Simulation summary

Within r2SCAN, LuBiO3 (Pnma) (gap: HSE06, wavelength: 589, thickness: 500) is found to have a computed Kane energy E_P of the lowest direct interband transition of 0.00 eV.